Simulation summary

formula  symmetry  system  method  average volume per atom [Å3/atom]
Ta$_{5}$Cr  P4/mmm, #123  -  hybrid DFT (HSE06)  17.0
CaS2  C2/c  -  SOGGA11-X  22.9
PtNiAgAl$_{3}$  P4mm, #99  -  hybrid DFT (HSE06)  14.2
V$_{3}$Zn  P4/mmm, #123  -  DFT (r2SCAN)  13.4
RuWN  Imma, #74  -  DFT (PBEsol)  11.5
LiTiNO  Pmmn, #59  -  AM05  9.0
ordered CdS$_{0.5}$Te$_{0.5}$  I$\bar{4}$2d, #122  -  r2SCAN+SOC  29.9
Sc2S  P63mc  -  rMS-RPBEl  21.2
Lu4Se3S3  Pmc21  -  PET-OMat-S (machine-learned potential)  22.1
MoTa$_{2}$VC$_{3}$  R3m, #160  -  DFT (r2SCAN)  11.4
InAl4SbAs4  R3m  +0.5% biaxial strain in the (11-20) plane  HSEsol+SOC  24.9
Y$_{2}$ScRh$_{3}$  P4/mmm, #123  -  hybrid DFT (HSE06)  18.7